First-principles data

SnI4 adsorbed on hydroxylated α-Al2O3(0001), with 15.3 bridging OH per nm², coverage 0.73 per nm², intact | RPBE-D3//r2SCAN+rVV10 (remark: not checked against measurements) | E_slab+ads − E_slab − E_ads,free -0.76 eV
amorphous Si3N4 with one added K atom, q = +1, cell-to-cell mean | DFT (r2SCAN) (remark: not checked against measurements; a learned potential made the glass; a saddle is unconfirmed; the guest binds to a flaw of the glass in some cells; a lower path may be missing) | effective migration barrier over 10 Å, measured from the lowest site 5.62 eV
amorphous InGaZnO4, O atom (bonded to 2 In and 2 Zn; 3.89 Å from the defect) at interstitial H (charge +1; as a hydroxyl; nearest metals Zn at 2.2 Å, In at 2.5 Å, In at 2.6 Å, Ga at 2.6 Å and In at 2.7 Å) | HSE06 on r2SCAN geometries (remark: such values missed their lab check; a learned potential made the glass) | ¹⁷O QCC (C_Q) -1.80 MHz
4H-SiC (P63mc, no. 186), silicon-vacancy pair (Si_C–V_C), 4H polytype, charge +2, on the C site with 4 Si at 1.89 Å, atom: C with 4 Si at 1.81 to 1.94 Å, 3.1 Å from the defect | HSE06 ΔSCF on r2SCAN geometries (remark: such values missed their lab check) | ΔE_B(C 1s) relative to the same site in the perfect lattice 1.10 eV | C 1s core-level binding energy shift relative to the average over C sites in the perfect crystal 1.08 eV
β-WB (Cmcm), r2SCAN structure, axes c < a < b | hybrid DFT (HSE06) | product of bulk resistivity and electron mean free path for current along a, with constant mean free path 9.59 ×10⁻¹⁶ Ω m² | b-axis ρ₀λ figure of merit in the constant-mean-free-path approximation 7.94 ×10⁻¹⁶ Ω m² | (ρ₀λ)_c, constant mean free path 5.63 ×10⁻¹⁶ Ω m² | resistivity scaling figure of merit ρλ (constant-λ approximation, from orientation-averaged σ) 7.35 ×10⁻¹⁶ Ω m²
atomic H adsorbed on Ru(0001), with a full layer of H in fcc hollows, coverage of 0.99 × 10¹⁴ cm⁻² | RPBE (remark: not checked against measurements) | E_slab+ads − E_slab − E_ads,free -1.92 eV | adsorption energy relative to ½ H2 0.37 eV
rutile-type TiO2 with 1 substitutional In on the Ti sublattice and 1 interstitial Li per 8-formula-unit cell, lowest-energy configuration found, relaxed to zero stress, space group P1, ideal rutile axes with a ≤ b, single domain at 0 K and constant strain | DFT-PBEsol (remark: the same calculation in r2SCAN+rVV10 missed its lab check; functionals disagree on how polar it is; the cell is polar, so this may be a frozen ferroelectric's response; undoped rutile TiO2 comes out much too soft) | c-axis relative permittivity between −1 and +1 MV/cm 91.3 | P(1 MV/cm) − P(0) along c in the stiffer sense 7.40 μC/cm2 | energy-storage density W at E = 1 MV/cm (E ∥ c, stiffer polarity) 3.61 J/cm³ | electric polarisation induced by a 1 MV/cm field in the more polarisable sense of the c axis 8.59 μC/cm2 | stored energy density at 1 MV/cm along c (softer field polarity) 4.41 J/cm³
Ti (P63/mmc, no. 194), Co_i migration | RPBE on r2SCAN geometries (remark: not checked against measurements; a lower path may be missing) | solution energy at the highest saddle point, relative to bulk Co 1.12 eV